formula; symmetry; case; functional; E_vac − E_CBM [eV]
AsGaInSb; P3m1, #156; (11-20)-oriented surface, 8.7-Å-thick slab; PBEsol; 4.03